DFT results

When tetragonal Al4Co5Mn(001) in No. 123 (top layer Mn, then Co and, on the other side, top layer Co, then Al, Co, Al, Co, Al, Co and Al) is calculated with DFT (r2SCAN), the average surface energy is 2.28 J m-2 and the half the trace of the mean surface stress tensor (tensile positive) is 3.5 N/m.